Calculated properties

[GGA-PBEsol] CdBr2, two-dimensional crystal: electron affinity (EA) = 3.8 eV